Task: estimate the DD-r²SCAN result for the N(Si) defect in Si (total magnetic moment 1 μB for q = 0 and 0 μB for q = -1) (remark: such values missed their lab check).
Answer: relaxation energy (charge 0, from the geometry of charge -1) 0.24 eV, Huang Rhys factor (charge 0, from the geometry of charge -1) 10, effective phonon energy (charge 0, along the 0/-1 configuration coordinate) 24 meV, relaxation energy (charge -1, from the geometry of charge 0) 0.16 eV, Huang Rhys factor (charge -1, from the geometry of charge 0) 7.4 and effective phonon energy (charge -1, along the 0/-1 configuration coordinate) 21 meV

Q: What does ωB97M-V/SMD//B3LYP-D4 with 12 explicit outer waters give for the aqueous [Pb(H2O)5]²⁺ ion (square pyramidal, singlet)?
A: The total intrinsic atomic orbital charge on the outer waters is 0.47 e.

Task: estimate the ωB97M-V/SMD//B3LYP-D4 result for the first transition state in the aqueous cleavage of the Si-H bond of Si(SiH3)3-H (a cluster model of silicon) by water (3 further explicit waters, in pure water, associative path; at this point: Si-O forms and 2 H transfers).
Answer: Si-H Wiberg bond order (bond to the leaving group) 0.89, intrinsic atomic orbital charge on the central Si 0.34 e, intrinsic atomic orbital charge on the leaving H -0.16 e and Si-O Wiberg bond order (forming bond) 0.34

Q: What does PBE0-D3(BJ) give for the gas-phase reaction TiCp2(OMe)2 → TiCp2(OMe) + OMe (remark: not checked against measurements)?
A: The bond dissociation enthalpy at 298 K is 257.2 kJ/mol and the reaction entropy at 298 K and 1 bar is 193 J/(mol K).

Q: What does r²SCAN+rVV10//rev-vdW-DF2 give for the conversion of adsorbed CH3N(CH2)CHC(CH2)O and adsorbed oxygen into adsorbed CH2N(CH2)CHC(CH2)O and adsorbed OH on Cu(111) (remark: not checked against measurements)?
A: The reaction energy (each species adsorbed separately) is -0.11 eV.

Task: estimate the rev-vdW-DF2 result for Al(CH3)F adsorbed on Al/Ni-terminated NiAl(110).
Answer: net Bader charge on the adsorbate 0.27 e, work function change on adsorption (one adsorbate per 0.94 nm²) -0.16 eV and highest harmonic wavenumber of the adsorbate 3016 cm-1

Task: estimate the ωB97X-D3(BJ) result for the silyl-transfer reaction MoO2Br2 + SiHCl3 → MoO2(SiCl3)Br + HBr in the gas phase.
Answer: Mo-Br distance (reacting bond in the first reactant) 2.38 Å, Mo-Br Mayer bond order (reacting bond in the first reactant) 1.03, Hirshfeld charge on the Mo in the first reactant 0.83 e, H-Si distance (reacting bond in the second reactant) 1.47 Å and H-Si Mayer bond order (reacting bond in the second reactant) 0.94

Q: What does DFT-HSE06 give for the Σ21 (111) twist grain boundary in rock-salt MgO (remark: not checked against measurements)?
A: The work of separation is 3.94 J/m².

Q: What does transition-state theory on r²SCAN+rVV10 give for the reaction O-H* + HfCp2Me2 → O-Hf(C5H5)2Me* + CH4 (HfCp2Me2 = bis(cyclopentadienyl)dimethylhafnium) at a full inhibitor layer of trimethoxy(propyl)silane (bound by Si(nPr)(OMe)3 + H* → SiC5H13O2* + CH4O; 2.8 per nm²) on a-SiO2 with an OH site density of 4.1 sites/nm² (1.45 nm² supercell, gas pressure 10 Pa) (remark: not checked against measurements; from a constrained structure, not a true saddle; one patch of a glass that a learned potential made; the final products' energy is unknown; the slab has a lower form; with estimated vibrations)?
A: The log10 of the net rate per site in s⁻¹, ignoring competing reactions (150 °C) is -49.8, the log10 of the net rate per site in s⁻¹, ignoring competing reactions (250 °C) is -40.7 and the log10 of the net rate per site in s⁻¹, ignoring competing reactions (350 °C) is -34.4.

Q: What does r²SCAN-D4//PBE0-D3(BJ) give for the gas-phase reaction cyclo[CH(CH2CH3)CH2CH2CH2CH2] → cyclo[C(CH2CH3)CH2CH2CH2CH] + H2 (remark: not checked against measurements)?
A: The reaction enthalpy at 298 K is 103.4 kJ/mol.

Q: What does PBE0-D3(BJ)//ωB97X-D3(BJ) give for the gas-phase dissociative electron attachment e⁻ + SnCl2(py) → SnCl2⁻ + pyridine (py: pyridine) (remark: not checked against measurements)?
A: The thermochemical threshold energy at 0 K is -0.60 eV.

Task: estimate the DFT-HSE06 result for the Ni(Ga) defect in GaN (charge -1, spin 1, about C1 symmetry, nucleus: N with 3 Ga at 1.90 to 1.92 Å and 1 Ni at 2.01 Å, 2.01 Å from the atom with the most spin, the higher in isotropic coupling's size of 2 such).
Answer: net p spin on the atom (in its PAW sphere) 0.039 electrons

Task: estimate the DFT-r2SCAN result for an In atom (neighbours O at 2.11, 2.20, 2.22, 2.22 and 2.32 Å; H at 1.94 Å; nearest metal Ga at 3.06 Å; 1.94 Å from the defect) at an O vacancy holding one H (charge +1; as H on metal; the missing O was bonded to 3 In and 1 Ga; nearest metals In at 2.1 Å, Ga at 2.1 Å, In at 2.4 Å, In at 2.6 Å and In at 3.3 Å) in a-In-Ga-O (cation ratio In:Ga = 2:1) (remark: not checked against measurements; a learned potential made the glass; without the cell's charged background, about 0.2 eV higher per unit of positive charge; with the core hole its sign may differ).
Answer: initial-state In 1s binding-energy shift (relative to its element's mean in the defect-free film) 0.59 eV and initial-state In 1s binding-energy shift (relative to the same atom without the defect) 0.10 eV

Task: estimate the CCSD(T)//ωB97X-D3(BJ) result for the electron-induced dipolar dissociation of gaseous FSO3H into SO2F⁺ and OH⁻ (parent molecule: fluorosulfonic acid) (remark: not checked against measurements).
Answer: thermochemical threshold energy at 0 K 12.73 eV

Q: What does transition-state theory on ωB97M(2)//PBE0-D3(BJ) give for the gas-phase reaction PH2(OEt) → PH3 + MeCHO (remark: not checked against measurements)?
A: The log10 of the high-pressure rate constant in s⁻¹ (200 °C) is -23.0, the log10 of the high-pressure rate constant in s⁻¹ (300 °C) is -16.6 and the log10 of the high-pressure rate constant in s⁻¹ (400 °C) is -12.1.

Task: estimate the DFT-r2SCAN result for an O atom (bonded to 4 In; 3.80 Å from the defect) at an O vacancy holding one H (charge -1; as H on metal; the missing O was bonded to 3 In and 1 Zn; nearest metals In at 1.9 Å, In at 2.2 Å, In at 2.2 Å, In at 2.4 Å and Zn at 2.9 Å) in amorphous multicomponent oxide with In, Ga and Zn cations in a mole ratio of 4:2:3 (remark: not checked against measurements; a learned potential made the glass; it may ionize in a larger cell; metals trap two of the electrons, and in HSE06 such forms are almost never as stable as charge +1; without the cell's charged background, about 0.2 eV higher per unit of positive charge; with the core hole its sign may differ).
Answer: initial-state O 1s binding-energy shift (relative to its element's mean in the defect-free film) 0.19 eV and initial-state O 1s binding-energy shift (relative to the same atom without the defect) -0.41 eV